{"formula": "fcc Ir", "sg": "Fm-3m", "experimental value": "shear modulus 217 GPa, Young's modulus 517 GPa (polycrystal, annealed), C11 600 GPa (fcc, single crystal, 298 K), C12 242 GPa (single crystal, 300 K)", "xc": "DFT-LDA", "N(E) within ~0.2 eV of EF [states/eV per atom]": 0.879, "⟨vF⟩ [10⁵ m/s]": 8.157, "polycrystalline shear modulus in the Voigt-Reuss-Hill approximation [GPa]": 248.7, "polycrystalline Young's modulus (Hill) [GPa]": 619.7, "elastic tensor component C11 [GPa]": 667.1, "elastic tensor component C12 [GPa]": 276.4}